Simulation summary

formula, space group, case, method, theoretical E_gap [eV], experimental value
Ca3N2, P-3m1, -, hybrid DFT (HSE06), 2.92, "Ca3N2 (α, anti-bixbyite, Ia-3): band gap 1.55 eV"
β′-AgZn, Pm-3m, -, DFT (r2SCAN), 0.00, "AgZn (phase not stated): band gap 0 eV (metallic, no gap)"
Ba₃PoO₆, P2₁/c, -, r2SCANh, 3.23, -
KHSO₄, P2₁, start: r²SCAN, GW (G0W0@r2SCAN), 9.72, -
YLuO₂Cl₂, Pmmn, -, hybrid DFT (HSE06), 6.18, -
MgNaF₃, Cmcm, -, hybrid DFT (HSE06), 9.36, -
Cd₅Cs₂Te₆, P4̄m2, -, hybrid DFT (HSE06), 1.31, -
Ag₂RbSbS₄, I4̄2m, -, hybrid DFT (HSE06), 1.45, -
Na5Ag3F8, R-3m, -, DFT (r2SCAN), 2.29, -
FeSe, Pnma, -, DFT (r2SCAN), 0.00, -
CuCsO, Cmcm, -, hybrid DFT (HSE06), 2.24, -
PdBiO₂Br, Cmcm, -, hybrid DFT (HSE06), 2.22, -